Computed values

r²SCAN+rVV10 run on Cs8AuTl6In5 [R-3c, no. 167] finished: calculated density = 5.70 g/cm^3, E_compound − E_competing phases = 58 meV/atom, crystal binding energy relative to isolated atoms = 2.10 eV per atom, DOS at EF = 0.46 per eV per atom
DFT (r2SCAN) run on Hf2Pt2InSb [I-42d, no. 122] finished: calculated density = 12.77 g/cm^3, E_compound − E_competing phases = -118 meV/atom, crystal binding energy relative to isolated atoms = 5.88 eV per atom
DFT (r2SCAN) run on KUS2 [R-3m, no. 166] finished: calculated density = 5.21 g/cm^3, E_compound − E_competing phases = -46 meV/atom, crystal binding energy relative to isolated atoms = 4.87 eV per atom
DFT-PBEsol run on KBa6In2O6 [I4/mmm, no. 139] finished: calculated density = 5.73 g/cm^3, E_compound − E_competing phases = 56 meV/atom, DOS at EF = 0.13 per eV per atom
DFT (r2SCAN) run on Zr4N3H [R3m] finished: calculated density = 6.89 g/cm^3, E_compound − E_competing phases = 7 meV/atom, crystal binding energy relative to isolated atoms = 6.55 eV per atom, DOS at EF = 0.23 per eV per atom
DFT (r2SCAN) run on Hg3FeS4 [Pmm2] finished: calculated density = 6.77 g/cm^3, E_compound − E_competing phases = 56 meV/atom, crystal binding energy relative to isolated atoms = 2.49 eV per atom
DFT (r2SCAN) run on YCu2Zn [P63/mmc] finished: calculated density = 6.86 g/cm^3, E_compound − E_competing phases = 20 meV/atom, crystal binding energy relative to isolated atoms = 3.62 eV per atom, DOS at EF = 0.69 per eV per atom
DFT (r2SCAN) run on SnTa2O6 [R3m, no. 160] finished: calculated density = 7.80 g/cm^3, E_compound − E_competing phases = 24 meV/atom, crystal binding energy relative to isolated atoms = 6.74 eV per atom
DFT (r2SCAN) run on Rb2InAlSn4 [P2_1, no. 4] finished: calculated density = 5.09 g/cm^3, E_compound − E_competing phases = 58 meV/atom, crystal binding energy relative to isolated atoms = 2.76 eV per atom
r²SCAN+rVV10 run on AlVS4 [I222, no. 23] finished: calculated density = 2.34 g/cm^3, E_compound − E_competing phases = 171 meV/atom, crystal binding energy relative to isolated atoms = 4.39 eV per atom
DFT (r2SCAN) run on Ca2GeO4 [Cmce] finished: calculated density = 4.42 g/cm^3, crystal binding energy relative to isolated atoms = 5.48 eV per atom; vs lab value: Ca2GeO4 (α): density 3.62 g/cm³
r²SCAN+rVV10 run on GeSbS [P2221] finished: calculated density = 4.61 g/cm^3, E_compound − E_competing phases = -6 meV/atom, crystal binding energy relative to isolated atoms = 3.52 eV per atom